Computed values

At the rev-vdW-DF2 level, the dissociation of adsorbed BHCl into adsorbed BCl and H on Rh(111) (remark: the saddle is mainly another motion than the bond's breaking) shows a B-H distance in the transition state (breaking bond) of 1.22 Å, a magnitude of the transition state's imaginary frequency (rigid slab) of 119 cm-1, a net Bader charge on the adsorbate in the transition state of -0.02 e and a zero-point correction to the forward barrier of -0.03 eV.
According to rev-vdW-DF2, the dissociation of adsorbed BH2OH into adsorbed BHOH and H on Mo(111) has a B-H distance in the transition state (breaking bond) of 1.72 Å, a magnitude of the transition state's imaginary frequency (rigid slab) of 559 cm-1, a net Bader charge on the adsorbate in the transition state of -0.76 e and a zero-point correction to the forward barrier of -0.08 eV.
At the rev-vdW-DF2 level, the surface step BHOC(CH3)(CHC(CH3)(O))* → BOC(CH3)(CHC(CH3)(O))* + H* on the Co(0001) surface shows a B-H distance in the transition state (breaking bond) of 1.92 Å, a magnitude of the transition state's imaginary frequency (rigid slab) of 604 cm-1, a net Bader charge on the adsorbate in the transition state of -0.80 e and a zero-point correction to the forward barrier of -0.10 eV.
At the rev-vdW-DF2 level, the elementary step BH3* + F* → BH2* + HF* on Ir(211) (remark: an earlier saddle may be higher) shows a B-H distance in the transition state (breaking bond) of 1.91 Å, a H-F distance in the transition state (forming bond) of 1.34 Å, a magnitude of the transition state's imaginary frequency (rigid slab) of 985 cm-1, a net Bader charge on the adsorbate in the transition state of -0.12 e and a zero-point correction to the forward barrier of -0.09 eV.
According to rev-vdW-DF2, the reaction BH3* → BH2* + H* on Ni(111) has a B-H distance in the transition state (breaking bond) of 1.63 Å, a magnitude of the transition state's imaginary frequency (rigid slab) of 522 cm-1, a net Bader charge on the adsorbate in the transition state of -0.22 e and a zero-point correction to the forward barrier of -0.08 eV.